Computed values

Task: estimate the LDA result for antimony on the selenium site (SbSe) in Zn3SSeTe [P3m1, No. 156] (1 in 4) (remark: doubtful).
Answer: net spin moment of the cell 0.001 μB and largest spin moment on one atom 0.000 μB

Q: What does vdW-DF-cx give for a neutral Sc-on-Ta antisite (site 2 of 2) in YScTa2O8 [P2] (24-atom cell)?
A: The net spin moment of the cell is 2 μB and the largest spin moment on one atom is 0.449 μB.

Q: What does LDA give for a neutral Y vacancy in YSc2InN4 [R3m] (32-atom cell) (remark: doubtful)?
A: The net spin moment of the cell is 0.411 μB and the largest spin moment on one atom is 0.187 μB.

Q: What does revTPSS give for a neutral arsenic vacancy (VAs) in AlGaPAs [R3m, No. 160] (28-atom cell)?
A: The net spin moment of the cell is 1 μB and the largest spin moment on one atom is 0.209 μB.

Q: What does PBE give for V substituting for Ti (site 1 of 3) in SrPb2Ti3O9 [P4mm] (8.33% V)?
A: The net spin moment of the cell is 0.916 μB.

Q: What does PBE give for a neutral Mo vacancy (site 1 of 2) in WMo3S6Se2 [P-6m2] (36-atom cell) (remark: doubtful: the moment doesn't fit the electron count, so bands are partly filled on this k-mesh)?
A: The net spin moment of the cell is 0.758 μB and the largest spin moment on one atom is 0.155 μB.

Q: What does PBE give for molybdenum on the indium site (MoIn) in corundum-type In2O3 [R-3c, No. 167] (1 in 12) (remark: doubtful: the moment doesn't fit the electron count, so bands are partly filled on this k-mesh)?
A: The net spin moment of the cell is 2.454 μB and the largest spin moment on one atom is 1.992 μB.

Task: estimate the LDA result for lanthanum on the calcium site (LaCa) in CaHF [F-43m, No. 216] (1 in 8).
Answer: net spin moment of the cell 0.995 μB and largest spin moment on one atom 0.123 μB